Q: What does HSE06 give for an arsenic substitutional on oxygen in monoclinic Ga2O3 (O site in a shell of 4 Ga, mean radius 2.01 Å, charge states +3 and +2 with net moments of 0 μB and 1 μB respectively, the +2 state being metastable) (remark: it has rearranged away from the named sites; one charge is never the lowest (negative U); such energies were too low in their lab check)?
A: The vertical photoionization energy (electron release from charge +2) is 2.61 eV.

Task: estimate the DD-r2SCAN result for Br on O's site in monoclinic HfO2 in P21/c (on the O site with 3 Hf neighbours at a mean 2.08 Å, net spin 0 μB at charge +1 and 1 μB at charge 0) (remark: such values missed their lab check).
Answer: vertical photoionization energy (electron release from charge 0) 1.90 eV

Task: estimate the r2SCAN result for the titanium interstitial in beta-Si3N4 (total magnetic moment 1 μB for q = -1 and 0 μB for q = -2) (remark: one charge is never the lowest (negative U); such energies were too low in their lab check).
Answer: vertical photoionization energy (electron release from charge -2) 2.18 eV and vertical emission energy if radiative (hole capture at charge -2) 2.80 eV

Q: What does HISS give for a germanium substitutional on aluminum in AlN (total magnetic moment 0 μB for q = +1 and 1 μB for q = 0) (remark: one charge is never the lowest (negative U); such values missed their lab check)?
A: The vertical photoionization energy (electron release from charge 0) is 2.41 eV and the vertical emission energy if radiative (hole capture at charge 0) is 4.21 eV.

Q: What does HISS give for an osmium substitutional on zirconium in monoclinic ZrO2 in #14 (spin state with total moment 1 μB for defect charge -3 and 0 μB for defect charge -4, metastable form of the defect at charge -4) (remark: one charge is never the lowest (negative U); it has rearranged away from the named sites; such values missed their lab check)?
A: The vertical photoionization energy (electron release from charge -4) is 0.96 eV.

Task: estimate the r2SCAN result for a gold substitutional on gallium in InGaZnO4 in #10 (cation-ordered structure, total magnetic moment 0 μB for q = 0 and 1 μB for q = -1) (remark: such energies were too low in their lab check).
Answer: vertical photoionization energy (electron release from charge -1) 1.06 eV and vertical emission energy if radiative (hole capture at charge -1) 0.73 eV

Q: What does DD-r2SCAN give for a substitutional iron impurity in Ge (total magnetic moment 5 μB for q = -1 and 4 μB for q = -2) (remark: such values missed their lab check)?
A: The vertical photoionization energy (electron release from charge -2) is 0.14 eV, the vertical emission energy if radiative (hole capture at charge -2) is 0.57 eV and the vertical photoionization energy (hole release from charge -1) is 0.66 eV.

Task: estimate the HISS result for an iridium substitutional on silicon in alpha-quartz SiO2 (total magnetic moment 2 μB for q = -3 and 1 μB for q = -4) (remark: the spin is unsure; an unsure charge correction; such values missed their lab check).
Answer: vertical photoionization energy (electron release from charge -4) 1.73 eV and vertical emission energy if radiative (hole capture at charge -4) 7.24 eV

Task: estimate the r2SCAN result for the nitrogen interstitial in 4H-SiC in #186 (spin state with total moment 1 μB for defect charge 0 and 0 μB for defect charge -1, metastable form of the defect at charge 0) (remark: such energies were too low in their lab check).
Answer: vertical photoionization energy (electron release from charge -1) 2.17 eV and vertical emission energy if radiative (hole capture at charge -1) 0.43 eV

Task: estimate the r2SCAN result for Re on Ga's site in wurtzite GaN in P63mc (net spin 1 μB at charge +1 and 0 μB at charge 0) (remark: one charge would lose its carrier to a band; such energies were too low in their lab check).
Answer: vertical photoionization energy (electron release from charge 0) 0.44 eV and vertical emission energy if radiative (hole capture at charge 0) 1.92 eV

Task: estimate the HISS result for a platinum substitutional on silicon in zinc-blende Si0.5Ge0.5 (alloy with ordered site occupancy, spin-only moment 1 μ_B at charge state -1, 0 μ_B at charge state -2) (remark: the same atoms are lower as another defect; the spin is unsure; such values missed their lab check).
Answer: vertical photoionization energy (electron release from charge -2) 0.24 eV and vertical emission energy if radiative (hole capture at charge -2) 1.11 eV

Task: estimate the HSE06 result for a zinc substitutional on lanthanum in hexagonal La2O3 (total magnetic moment 1 μB for q = 0 and 0 μB for q = -1) (remark: the same atoms are lower as another defect; the host also self-traps holes; such energies were too low in their lab check).
Answer: vertical photoionization energy (hole release from charge 0) 1.92 eV

Q: What does HSE06 give for Y on Hf's site in HfZrO4 in Pc (net spin 2 μB at charge +1 and 1 μB at charge 0, in a metastable form at charge 0) (remark: the same atoms are lower as another defect; the host also self-traps holes; such energies were too low in their lab check)?
A: The vertical photoionization energy (hole release from charge +1) is 1.88 eV.

Task: estimate the HISS result for a chromium substitutional on aluminum in corundum (Al2O3) (total magnetic moment 4 μB for q = -1 and 5 μB for q = -2) (remark: such values missed their lab check).
Answer: vertical photoionization energy (electron release from charge -2) 2.77 eV and vertical emission energy if radiative (hole capture at charge -2) 6.67 eV